glassy Si₄O₅N₂, one Xe atom, diffusion bottleneck of a single cell, in an Si7N2O5 ring, centered 1.6 Å from the closest atom of the guest-free glass, closest contact d(Xe–O) = 2.56 Å | PBE0-D3(BJ) on r2SCAN+rVV10 geometries (remark: not checked against measurements; a learned potential made the glass) | Ea for permeation (highest transition state on the easiest route through the glass vs. the free gas): 5.20 eV | energy barrier for diffusion along the easiest path through the glass (highest point minus lowest-energy site): 4.73 eV